Computed values

When Ni5Al3 (Cmmm, No. 65) (biaxially strained by +3% in the (010) plane) is calculated with r²SCAN+rVV10, the volume per atom is 11.5 Å³/atom.

When CdScGaSe2Te2 (C2, No. 5) is calculated with DFT (PBEsol), the static dielectric constant is 11.7.

We ran optB86b-vdW on Sc2ZrGa (P4/mmm, No. 123) and found that its E_form is -0.34 eV atom⁻¹.

When Pd2Se2IBr3 (Pm, No. 6) is calculated with rev-vdW-DF2 (remark: without LO-TO splitting), the highest-frequency Γ mode without LO–TO splitting is 240 cm⁻¹.